crystal & symmetry & functional & result \\
\hline
AlW$_4$Ta$_5$ & P4/mmm & HSE06 hybrid DFT & density of states within about 0.2 eV of the Fermi level 0.388 states/eV per atom \\
MnDySb$_2$ & P4/nmm & DFT (PBEsol) & formation energy -0.6 eV per atom \\
SnNiAu$_2$ & R3m & HSE06 hybrid DFT & formation energy 0.0 eV per atom \\
AgAuHf & I4mm & MACE-MPA-0 (machine-learned potential) & elastic constant C11 137.2 GPa; elastic constant C12 149.0 GPa; elastic constant C13 118.3 GPa; elastic constant C33 292.9 GPa; elastic constant C44 52.88 GPa \\